Computed values

HSE run on akimotoite (MgSiO3) (space group R-3, rhombohedral), Se_Mg, 1/14 substitution finished: substitution energy = 9.16 eV
r²SCAN run on Ca2Ru2O7 (space group Imma, orthorhombic) (remark: doubtful) finished: density of states within about 0.4 eV of the Fermi level = 0.222 states/eV per atom, spin polarisation near the Fermi level = 49.81 %